{"compound": "Li3Tl2Br5", "space_group": "C2/m", "method": "DFT (r2SCAN)", "calculated band gap [eV]": 3.56}
{"compound": "Mn2CoO6", "space_group": "C2/m", "method": "HSE06+D3(BJ)", "remark": "not the ground state", "calculated band gap [eV]": 2.58}
{"compound": "SnC (tin carbide)", "space_group": "No. 10", "method": "revTPSS", "calculated band gap [eV]": 0.00}
{"compound": "Ni3Sn-type AlLa3", "space_group": "No. 194", "system": "(0001) surface plane, film thickness 5.4 Å", "method": "DFT (r2SCAN)", "calculated band gap [eV]": 0.00, "measured": "bulk AlLa3 (P63/mmc): band gap 0 eV (a metal, no gap)"}
{"compound": "CuSe2 (copper diselenide)", "system": "(10-10) thin film, thickness: approx. 10 Å", "method": "DFT (PBEsol)", "calculated band gap [eV]": 0.00}
{"compound": "ZrPd2Sb", "space_group": "P63/mmc", "system": "(10-10) surface, 3.8 Å film", "method": "hybrid DFT (HSE06)", "calculated band gap [eV]": 0.00}
{"compound": "Ba2Pt3Zn6", "space_group": "No. 189", "system": "(10-10) surface plane, film thickness 6.8 Å", "method": "HISS", "calculated band gap [eV]": 0.00}
{"compound": "Al7Ca3Mg2", "space_group": "No. 12", "system": "(1 0 0) surface plane, film thickness 4.6 Å", "method": "hybrid DFT (HSE06)", "calculated band gap [eV]": 0.00}